We ran PBE on Mn5MgS3Se3 [No. 156] (+3% biaxial strain in the (10-10) plane, other dimensions held) and found that its maximum local spin moment is 4.427 Bohr magnetons, its strain energy is 14.95 meV atom⁻¹ and its mean in-plane normal stress in the tension-positive convention is 3.209 GPa.
We ran SevenNet-0 (machine-learned potential) on Zn6S5Se [No. 156] and found that its atomic volume is 20.8 Å^3/atom.